[r²SCAN+rVV10] Bi4Sb2O9 in Aem2: minimum optical phonon frequency at q = 0 = -29 1/cm, maximum zone-center phonon frequency with LO-TO splitting = 704 1/cm
[r2SCAN] trigonal Re2WC in No. 156: average volume per atom = 12.7 Å³ per atom
[r2SCAN] orthorhombic Ti7ScO12 in No. 29: average volume per atom = 10.7 Å³ per atom
[r2SCAN] tetragonal CoYN(102) in No. 131: workfunction = 3.48 eV
[HSE06] Cs2Tl8Al10HfGe9O40 in P1: calculated band gap E_g = 4.84 eV
[r2SCAN] triclinic Sc2Y2Te3Se2S2 in No. 2, temperature: 300: lattice thermal conductivity along [001] at 300 K obtained by solving the BTE with r2SCAN force constants = 1.12 W/m·K
[a photodiode's simulation (drift-diffusion, with HSE06's gap and AMSET on r²SCAN's bands)] 2H beta-copper thiocyanate (remark: for evenly absorbed light, since the calculation absorbs none): photodiode 3 dB bandwidth = 1.55 GHz, J_sat = 208.0 A/cm²
[r2SCAN] orthorhombic WMgCaBaN4 in No. 29: density = 5.74 g/cm^3, E_compound − E_competing phases = 49 meV per atom, crystal binding energy relative to isolated atoms = 5.25 eV atom⁻¹
[AMSET without the carriers' screening of phonons (r²SCAN's bands fitted to HSE06's, with spin-orbit coupling)] trigonal InGeTe3 in No. 162: ratio of POP to total scattering rate for holes in the pristine crystal at T = 600 K = 94 %, best-to-worst-axis S²σ ratio at 600 K from AMSET, at the hole concentration that maximises the best-axis S²σ = 1.7, maximum p-type power factor along the best axis at 600 K from AMSET = 21.7 μW/(cm K²), AMSET electrical conductivity at 600 K for a hole concentration of 10¹⁹ cm⁻³ = 74 S/cm, hole mobility at p = 10¹⁹ cm⁻³ and 600 K (AMSET) = 46 cm2/V·s
[r2SCAN] monoclinic AlScLa2O6(110) in No. 14: surface energy γ = 1.42 J/m^2
[r²SCAN+U] orthorhombic Mn2HF3 in No. 63: ΔH_f = -2.18 eV atom⁻¹
[Boltzmann equation in r²SCAN] orthorhombic MnSiN2 (manganese silicon nitride) in No. 33 (remark: without scattering by spins): κ_L anisotropy (max/min) at 300 K from the r²SCAN phonon BTE = 1.09, worst-direction phonon thermal conductivity k_ph at 300 K (Boltzmann transport, r2SCAN) = 41.12 W/m·K, r2SCAN direction-averaged lattice thermal conductivity κ_L at 300 K = 43.2 W/m·K
[anisotropic Eliashberg theory in r²SCAN] tetragonal Mo7V in No. 123: anisotropic Eliashberg T_c (r2SCAN, with any spin-orbit correction) = 0.1 K
[Boltzmann equation in r²SCAN] tetragonal PtZnO2 in No. 115, temperature: 300 (remark: without scattering by electrons): r2SCAN BTE lattice thermal conductivity at 300 K, averaged over x, y and z = 29.19 W/m·K, smallest principal value of the lattice thermal conductivity tensor at 300 K calculated with the r²SCAN functional = 14.27 W/m·K, r2SCAN anisotropy ratio (max/min) of the lattice thermal conductivity κ_L at 300 K = 2.6
[r²SCAN+U] monoclinic V7InO18 in No. 5: shear modulus G = 22 GPa, E = 56 GPa
[r2SCAN] monoclinic Zr7HfO12S4 in No. 4: ΔH_f = -3.24 eV atom⁻¹
[r2SCAN] rhombohedral Mo3S4 in No. 148: shear modulus G = 29 GPa, E = 76 GPa
[r2SCAN] TlZn2AuTe4 in I-42m, (001) surface: surface energy γ = 0.26 J/m^2
[r²SCAN+U] triclinic WVMg2O6 in No. 1: magnetic moment = 0.00 Bohr magnetons per atom
[HSEsol] monoclinic Al4MgTe7 in No. 5: average volume per atom = 31.3 Å³ per atom
[r2SCAN] ZnTi2N MAX phase: density = 5.59 g/cm^3, E_compound − E_competing phases = 39 meV per atom, crystal binding energy relative to isolated atoms = 5.05 eV atom⁻¹, total density of states (TDOS) at E_F = 0.47 per eV per atom
[HSE06] RbAg2TaTe4 in Pna21: calculated direct band gap = 1.98 eV, calculated fundamental gap including spin–orbit effects = 1.85 eV
[r2SCAN] hexagonal Al2Tc in No. 180: B_0 = 175 GPa
[r²SCAN, from the Fermi surface] Cu3Au-type Zn3Ti: direction-averaged plasma frequency = 3.81 eV